Rb2Cu2STe (Amm2), N substituting for S, 1 in 6; LDA; net magnetic moment of the simulation cell (spin only) 1 μ_B; maximum spin magnetic moment on a single atom 0.674 μ_B
rhombohedral Ba2RuAlO6 (barium ruthenium aluminum oxide) (R-3m), neutral barium vacancy (V_Ba) (site 1 of 2), 40 atoms/cell; GGA-PBEsol (remark: not the ground state; doubtful: two programs disagree under PBEsol); net magnetic moment of the simulation cell (spin only) 6.056 μ_B
Ba2CoMoO6 (Fm-3m), Nb substituting for Mo, 1 in 4; HSE06; net magnetic moment of the simulation cell (spin only) 13 μ_B; maximum spin magnetic moment on a single atom 3.099 μ_B
BaTiO3 (C2221), H substituting for O (site 5 of 5), 1 in 18; HSE06 (remark: doubtful); net magnetic moment of the simulation cell (spin only) 0.500 μ_B; maximum spin magnetic moment on a single atom 0.316 μ_B
monoclinic ordered In0.375Al0.625P0.125As0.875 (Pm), neutral indium vacancy (V_In) (site 2 of 3), 32 atoms/cell; EV93 (remark: doubtful: the moment doesn't fit the electron count, so bands are partly filled on this k-mesh); net magnetic moment of the simulation cell (spin only) 0.897 μ_B; maximum spin magnetic moment on a single atom 0.238 μ_B
Cs2MgH4 (I4/mmm), neutral H vacancy (6-fold site), 63-atom cell; BEEF-vdW; net magnetic moment of the simulation cell (spin only) 0.999 μ_B; maximum spin magnetic moment on a single atom 0.021 μ_B
monoclinic Ga6NP2As3 (C2), neutral interstitial arsenic (As_i), 36 atoms/cell; vdW-DF-C09 (remark: doubtful); net magnetic moment of the simulation cell (spin only) 0.319 μ_B; maximum spin magnetic moment on a single atom 0.101 μ_B
triclinic AlZnSiN3 (P1), lead at the aluminum position (Pb_Al), 1 out of 6; mBJ; net magnetic moment of the simulation cell (spin only) 1 μ_B; maximum spin magnetic moment on a single atom 0.208 μ_B